First-principles data

According to rev-vdW-DF2, dissociation of adsorbed Ru(CH3CH) into Ru* and CH3CH* on Ru(10-11) (remark: an earlier saddle may be higher) has a Ru-C bond length in the transition state (breaking bond) of 2.83 Å, a modulus of the imaginary harmonic frequency of the transition structure on a rigid slab of 227 1/cm, a net atomic Bader charges summed over the adsorbate in the transition state of -0.42 e and an E_ZPE(TS) − E_ZPE(IS) of -0.04 eV.